First-principles data

trigonal LaScNi2Si2 [P-3m1], (11-20) face, 4.1 Å thick layer by HSE06 (remark: doubtful: it includes the strain energy of another functional's geometry) => surface energy γ 1.51 J m-2
trigonal ordered Mg0.375Zn0.625S [P3m1], arsenic at the sulfur position (site 5 of 8), 1 out of 24 by HSE06 => theoretical widest gap in the density of states around EF 2.180 eV, theoretical E_gap (HOMO-LUMO) 0.000 eV, total magnetic moment per cell 1 Bohr magnetons, largest atomic spin magnetic moment 0.343 Bohr magnetons
tetragonal Cu2HgSiS4 [I-42m] by r2SCAN => compression modulus 81 GPa
Sr2CaCu2 [P4/mbm], neutral Cu vacancy, 30-atom cell by r2SCAN => density of states N(E) averaged over approximately EF ± 0.4 eV 0.662 states/eV per atom
orthorhombic Ti3B4 [Immm], (010) face, 8.1 Å thick layer by MS-B86bl => density of states N(E) averaged over approximately EF ± 0.2 eV 0.593 states/eV per atom
tetragonal Pd5Se8 [I-4m2], neutral palladium antisite on the selenium site (3-fold site), 26-atom simulation cell, Pd-rich chemical potentials by r2SCAN+SOC (remark: doubtful: it includes the strain energy of another functional's geometry) => formation enthalpy 0.30 eV
orthorhombic ZnHg3SSeTe2 [Fmm2] by r2SCAN => mean interatomic distance between mercury and its 4 nearest neighbouring atoms 2.745 angstrom
tetragonal Ba3Pt4Sn4 [I-42m], lanthanum at the barium position, 1 out of 9 by r2SCAN => substitution energy E_sub -0.35 eV
Mn5Ir [P-62m], (10-10) surface, 11.3 Å film by PBEsol => average distance from each atom to its closest neighbor 2.371 angstrom, separation of the film's two opposite outermost atomic planes 9.816 angstrom, shortest interatomic distance 2.216 angstrom
tetragonal Pb4SnSSe4 [I4/m], (100) face, 14.3 Å thick layer by PBEsol => VBM depth below vacuum 4.37 eV
rhombohedral LaCuO3, arsenic at the copper position, 25% As doping by r2SCAN => lattice constant a 5.533 angstrom, lattice parameter c 13.27 angstrom, ⟨d⟩ from the doped site to its 6 NNs 1.843 angstrom, ΔV/V (per-atom volumes) 2.468 %
tetragonal SrAg6Sn2 [P4/mmm], copper at the silver position (14-fold site), 1 out of 24 by r2SCAN => substitution energy E_sub 0.28 eV